Computed values

Sc8CS3 (space group R-3m) by DFT-r2SCAN → Re εr at 633 nm wavelength -0.74, imaginary relative permittivity (2nk) at 633 nm 12
SrCr2SnO6 (space group R3) by r2SCAN+U shifted to the HSE06 gap → photon energy at which the direct absorption coefficient reaches 1 μm⁻¹ 3.90 eV, theoretical E_onset − Eg 0.34 eV, photon energy at which the direct absorption coefficient reaches 10 μm⁻¹ 4.42 eV, direct absorption coefficient at 589 nm 0.00 per μm, ideal solar conversion efficiency of a 0.5 micron thick PV cell without phonon-assisted absorption 0.1 %
cubic ScRb3Cl6 (space group Fm-3m) by r2SCAN+rVV10 shifted to the HSE06 gap → photon energy at which the direct absorption coefficient reaches 10 μm⁻¹ 6.09 eV, direct absorption coefficient at 589 nm 0.00 per μm, ideal solar conversion efficiency of a 0.5 micron thick PV cell without phonon-assisted absorption 0.0 %
Ag2HgSiSe2S2 (space group Fmm2) by DFT-r2SCAN → EFG tensor eigenvalue Vzz for S 9.50 ×10²¹ V/m², asymmetry parameter η of the S EFG tensor 0.42, magnitude of CQ(S) 15.9 MHz, highest-frequency S NQR line 8.20 MHz